TM gives AgYSe2 [C2/m, no. 12] ((010) plane strained biaxially by +1%) a calculated band gap of 1.82 eV.
DFT (PBEsol) gives GaAl8 [I4/mmm, no. 139] a volume of 16.3 Å³/atom.